Computed values

- CsZnInCl6 (P312), (11-20) surface, 9.7 Å film: HSEsol E_vac − E_CBM 3.41 eV
- BeZnSn2As4 (I-4), (100) face, 14.3 Å film: PBEsol+D3(BJ) E_vac − E_CBM 3.97 eV
- ordered Cs0.5Rb0.5ZnP (P-3m1), (11-20) face, 10.2 Å film: r2SCAN+D3(BJ)-ATM E_vac − E_CBM 1.90 eV
- ordered W0.5Mo0.5STe (P2/m), atomically thin sheet, 3 layers: HSE06+D3 (remark: doubtful) E_vac − E_CBM 3.23 eV
- PdSnSe4 (P2/m), atomically thin sheet, 3 layers: HSE06+D3(BJ) E_vac − E_CBM 5.13 eV
- ordered W0.5Mo0.5SSe (P2/m), atomically thin sheet, 1 layer: r2SCAN+D3(BJ) (remark: doubtful) E_vac − E_CBM 4.40 eV
- Hg2ZnTe3 (P3m1), (11-20) surface, 6.7 Å film: DFT-PBEsol E_vac − E_CBM 3.98 eV
- zirconium fluoride (ZrF4), Vac_Zr^{0} defect in a sheet, 40-atom cell: DFT-r2SCAN E_vac − E_CBM 9.72 eV